Calculated properties

gaseous Rh(C5Me5)(C2H4)⁻, doublet, anion of: (ethylene)(pentamethylcyclopentadienyl)rhodium; ωB97X-D3(BJ); Hirshfeld charge on the Rh atom: 0.19 e; Hirshfeld charge on the pentamethylcyclopentadienyl ligand: -0.66 e; Hirshfeld charge on the ethylene ligand: -0.53 e; Hirshfeld spin population on the Rh atom: 0.78; Hirshfeld spin population on the pentamethylcyclopentadienyl ligand: 0.18; Hirshfeld spin population on the ethylene ligand: 0.03
orthorhombic AuGa (Pnma, No. 62), structure optimized with r2SCAN, axes chosen so that c > a > b; PBEsol + Boltzmann transport with a constant mean free path (remark: the same calculation in r2SCAN missed its lab check; so anisotropic that a polycrystal's value can lie far from the mean); apparent carrier density from the size of the mean Hall coefficient at 295 K: 77.5 ×10²² cm⁻³; Hall mobility at 295 K per nm of mean free path: 0.0611 cm²/(V s)
gas-phase reaction GaMe2Cl + NH3 → GaMe2(NH2) + HCl; ωB97M(2)//PBE0-D3(BJ) (remark: not checked against measurements); reaction enthalpy at 298 K: 82.9 kJ/mol
tetragonal dimolybdenum nitride (Mo<sub>2</sub>N) (I4<sub>1</sub>/amd, No. 141), Ti diffusing by the vacancy mechanism, on the Mo sublattice, in a pair with one Mo vacancy; optB86b-vdW on r2SCAN geometries (remark: not checked against measurements; the host's order may not be its lowest; the perfect host can distort, which makes this less sure; a lower path may be missing; activation energies built on it missed their lab check); migration barrier (within the (001) plane): 2.57 eV; upper bound on the migration barrier (in all three dimensions): 2.63 eV; top of the highest hop in which the guest moves (above the lowest guest-vacancy pair): 2.22 eV